DFT-r2SCAN run on InGa3P2Sb2 (space group Pm) finished: minimum distance from P to its nearest neighbors = 2.389 angstrom, longest P bond length in the first coordination shell = 2.522 angstrom